Relaxed structures from a DFT study of the reaction Ru(PhEt)(chd)* + O* → Ru(cyclo[C(CH2CH2)CHCHCHCHCH])(chd)* + OH* on Ru(10-15) precovered with 5.9 O per nm²

They can include metastable forms and reference structures, such as a clean host or a free molecule. Learned potentials proposed many of the starting structures, and made any amorphous part.

A slab (O10Ru100), relaxed in rev-vdW-DF2 with the first 50 atoms held:
110
Lattice="14.2115 0 0 -6.4626 11.9131 0 0 0 25" pbc="T T F"
Ru 7.378 0.919 6
Ru 6.086 3.301 6
Ru 4.793 5.684 6
Ru 3.501 8.067 6
Ru 2.208 10.449 6
Ru 0.273 0.148 6.134
Ru -1.02 2.53 6.134
Ru -2.312 4.913 6.134
Ru -3.605 7.296 6.134
Ru -4.897 9.678 6.134
Ru 4.793 1.058 6.803
Ru 3.501 3.441 6.803
Ru 2.208 5.824 6.803
Ru 0.916 8.206 6.803
Ru -0.377 10.589 6.803
Ru 11.899 0.287 6.937
Ru 10.607 2.67 6.937
Ru 9.314 5.053 6.937
Ru 8.022 7.435 6.937
Ru 6.729 9.818 6.937
Ru 2.208 1.198 7.607
Ru 0.916 3.581 7.607
Ru -0.377 5.963 7.607
Ru -1.669 8.346 7.607
Ru -2.962 10.729 7.607
Ru 9.314 0.427 7.741
Ru 8.022 2.81 7.741
Ru 6.729 5.192 7.741
Ru 5.437 7.575 7.741
Ru 4.144 9.957 7.741
Ru -0.377 1.338 8.411
Ru -1.669 3.72 8.411
Ru -2.962 6.103 8.411
Ru -4.254 8.485 8.411
Ru -5.547 10.868 8.411
Ru 6.729 0.567 8.544
Ru 5.437 2.949 8.544
Ru 4.144 5.332 8.544
Ru 2.852 7.714 8.544
Ru 1.559 10.097 8.544
Ru 11.25 1.477 9.214
Ru 9.957 3.86 9.214
Ru 8.665 6.242 9.214
Ru 7.372 8.625 9.214
Ru 6.08 11.008 9.214
Ru 4.144 0.706 9.348
Ru 2.852 3.089 9.348
Ru 1.559 5.471 9.348
Ru 0.267 7.854 9.348
Ru -1.026 10.237 9.348
Ru 8.662 1.617 10.016
Ru 7.381 3.993 10.016
Ru 6.083 6.387 10.019
Ru 4.785 8.758 10.004
Ru 3.512 11.142 10.034
Ru 1.567 0.858 10.137
Ru 0.258 3.228 10.124
Ru -1.013 5.609 10.148
Ru -2.309 8.006 10.121
Ru -3.6 10.374 10.102
Ru 6.087 1.762 10.784
Ru 4.763 4.145 10.771
Ru 3.491 6.514 10.825
Ru 2.169 8.881 10.826
Ru 0.913 11.287 10.804
Ru 13.14 0.981 10.941
Ru 11.848 3.365 10.936
Ru 10.568 5.734 10.928
Ru 9.286 8.112 10.922
Ru 8.036 10.525 10.934
Ru 3.501 1.884 11.646
Ru 2.21 4.268 11.634
Ru 0.867 6.675 11.614
Ru -0.39 9.012 11.61
Ru -1.703 11.41 11.638
Ru 8.014 5.926 11.701
Ru 10.621 1.081 11.835
Ru 9.279 3.549 11.827
Ru 6.771 8.223 11.769
Ru 5.476 10.688 11.76
Ru -1.713 6.846 12.315
Ru -3.041 9.15 12.336
Ru -4.192 11.563 12.294
Ru 0.937 1.958 12.467
Ru 6.691 3.63 12.543
Ru -0.409 4.479 12.452
Ru 5.415 5.955 12.477
Ru 2.829 10.902 12.537
Ru 4.115 8.374 12.551
Ru 8.041 1.235 12.688
Ru 11.244 4.625 13.131
Ru 10.004 6.954 13.089
Ru 5.464 1.394 13.223
Ru 12.582 2.168 13.207
Ru 4.249 3.807 13.24
O 5.773 9.254 13.152
Ru 8.76 9.437 13.185
Ru 7.488 11.693 13.232
O 1.295 3.778 13.32
Ru 2.937 6.141 13.312
Ru 0.166 11.015 13.304
Ru 1.488 8.541 13.439
O 9.74 0.662 13.607
O 8.29 3.076 13.56
O 3.157 9.497 13.927
O -1.435 3.969 14.123
O -0.034 1.494 14.194
O 0.347 9.704 14.548
O 1.977 7.011 14.589
O 8.058 10.418 14.604
